a-InGaZnO4 (cooling rate 270 K/ps), Ga atom (bonded to 4 O; 3.84 Å from the defect) at interstitial H (charge -1; as a hydroxyl; nearest metals Zn at 2.5 Å, In at 2.7 Å, Ga at 2.9 Å, In at 3.0 Å and In at 3.0 Å) | r²SCAN (remark: not checked against measurements; a learned potential made the glass; it may ionize in a larger cell; metals trap two of the electrons, and in HSE06 such forms are almost never as stable as charge +1; without the cell's charged background, about 0.2 eV higher per unit of positive charge; with the core hole its sign may differ) | initial-state contribution to the Ga 1s binding energy shift from the average over Ga atoms in the defect-free film: -0.18 eV | Ga 1s BE shift (initial state only, same atom, defective minus pristine): -0.04 eV